Computed values

At the HSE06 hybrid DFT level, Te_Se in wurtzite ZnSe (1 out of 18) shows a unit-cell parameter a of 4.044 Å, a c-axis length of 6.634 Å, an average distance from the impurity site to the 4 nearest atoms of 2.609 Å and a relative change in volume per atom of 1.318 %.